amorphous InGaZnO4 of low density (5.24 g/cm³), O atom (bonded to 3 In; 3.63 Å from the defect) at interstitial H (charge -1; as a hydroxyl; nearest metals In at 2.4 Å, In at 2.5 Å, Zn at 2.6 Å, Zn at 2.8 Å and Ga at 3.1 Å) | r2SCAN (remark: not checked against measurements; a learned potential made the glass; metals trap two of the electrons, and in HSE06 such forms are almost never as stable as charge +1; includes a lasting rearrangement of the glass; without the cell's charged background, about 0.2 eV higher per unit of positive charge; with the core hole its sign may differ) | initial-state O 1s core-level binding energy shift relative to the O average in the defect-free film -0.56 eV | initial-state O 1s core-level shift (CLS) from the same atom's binding energy in the pristine structure -0.18 eV